DFT results

Compound	Symmetry	Method	Mean distance from Tl to its 13 nearest neighbours [Å]
CsK$_{2}$S$_{2}$Tl	Pmn2$_{1}$	r2SCAN	3.760